At the PBEsol ΔSCF on r²SCAN+rVV10 geometries level, a Ta atom (in Cl4Ta; bonded to 4 Cl, and to Si of the surface) of reacted TaCl5 (split into Cl4Ta (on Si) and Cl (on Si)) on p(2×2) asymmetric-dimer reconstruction of clean Si(100) (coverage 0.85 × 10¹⁴ cm⁻²) (remark: its lab check passed, but had no case like this; its calibration, in a metal, may not carry over; other products may be lower; less sure, as electrons probably drifted into a level that the hole pulls down; less sure for a transition metal in a compound) shows a Ta 4f7/2 core ionization energy (relative to the vacuum level of the surface with no adsorbate, calibrated using one experimental peak) of 29.66 eV.
At the r²SCAN ΔSCF on r²SCAN+rVV10 geometries level, a Ta atom (bonded to 5 Cl, and to 3 Ir of the surface) of intact adsorbed TaCl5 on bare Ir(111) (coverage 0.98 per nm²) (remark: its lab check passed, but had no case like this; its calibration, in a metal, may not carry over; less sure for a transition metal in a compound) shows a Ta 4f7/2 BE (vs. EF, one-point calibration to experiment) of 24.45 eV.
According to r²SCAN ΔSCF on r²SCAN+rVV10 geometries, a surface Ta atom (bonded to 5 N, and to O of the adsorbate; 0.6 Å below the adsorbate-free surface's top heavy atom) beside intact adsorbed iPrOH on distorted cubic TaN(100) without adsorbates (coverage 0.65 × 10¹⁴ cm⁻²) (remark: its lab check passed, but had no case like this; the thin slab distorts; the surface is metastable, as it has a lower form; the slab is probably too thin, so it may be 0.4 eV off; its calibration, in a metal, may not carry over) has a Ta 4f7/2 BE (vs. EF, one-point calibration to experiment) of 23.94 eV.
At the r²SCAN ΔSCF on r²SCAN+rVV10 geometries level, a Ta atom (in Cl4Ta; bonded to 4 Cl, and to 2 O of the surface) of the adsorbed product of the step O-H* + TaCl5 → O-TaCl4* + HCl on hydroxylated monoclinic HfO2(-111), with 2.3 terminal OH and 2.3 bridging OH per nm² (coverage 0.76 per nm²) (remark: its lab check passed, but had no case like this; its calibration, in a metal, may not carry over; the product may have lower forms; less sure for a transition metal in a compound) shows a Ta 4f7/2 core ionization energy (relative to the vacuum level of the surface with no adsorbate, calibrated using one experimental peak) of 31.55 eV.
At the r²SCAN ΔSCF on r²SCAN+rVV10 geometries level, a Ta atom (in a molecule with no bond to the surface; bonded to 5 N) of intact adsorbed Ta(NMe2)5 on amorphous SiO2 surface with OH at an areal density of 4.1 nm⁻² (coverage 0.69 × 10¹⁴ cm⁻²) (remark: its lab check passed, but had no case like this; one small patch, and a learned potential made the glass; the surface is metastable, as it has a lower form; its calibration, in a metal, may not carry over; at best metastable, as a reacted form is lower; less sure for a transition metal in a compound) shows a Ta 4f7/2 core ionization energy (relative to the vacuum level of the surface with no adsorbate, calibrated using one experimental peak) of 29.46 eV.
According to PBEsol ΔSCF on r²SCAN+rVV10 geometries, a Ta atom (bonded to 5 Cl, and to N of the surface) of intact adsorbed TaCl5 on TiN(100) (clean surface) (coverage 0.86 × 10¹⁴ cm⁻²) (remark: its lab check passed, but had no case like this; its calibration, in a metal, may not carry over; less sure for a transition metal in a compound) has a Ta 4f7/2 BE (vs. EF, one-point calibration to experiment) of 24.03 eV.
According to RPBE ΔSCF on r²SCAN+rVV10 geometries, a surface Ta atom (bonded to 10 Ta, and to Al of the adsorbate; level with the adsorbate-free surface's top heavy atom; one of 2 alike) beside reacted AlCl3 (split into Al (on Ta) and 3 × Cl (on Ta)) on clean (110) surface of tantalum (coverage 0.81 × 10¹⁴ cm⁻²) (remark: its lab check passed, but had no case like this; other products may be lower) has a Ta 4f7/2 BE (vs. EF, one-point calibration to experiment) of 21.67 eV and a ΔBE(Ta 4f7/2) vs. the substrate peak of 0.10 eV.
At the RPBE ΔSCF on r²SCAN+rVV10 geometries level, a Ta atom (in Cl4Ta; bonded to 4 Cl, and to 4 W of the surface) of reacted TaCl5 (split into Cl4Ta (on W) and Cl (on W)) on clean (110) surface of tungsten (coverage 0.88 × 10¹⁴ cm⁻²) (remark: its lab check passed, but had no case like this; its calibration, in a metal, may not carry over; other products may be lower; less sure for a transition metal in a compound) shows a Ta 4f7/2 BE (vs. EF, one-point calibration to experiment) of 23.51 eV.